Simulation summary

| Crystal | Symmetry | Method | Magnetic moment per atom [μB per atom] |
|---|---|---|---|
| La2ThBi3 | I4/mmm | r2SCAN+rVV10 | 0.00 |
| Eu2Cu4As5 | I4/mmm | DFT (r2SCAN) | 0.00 |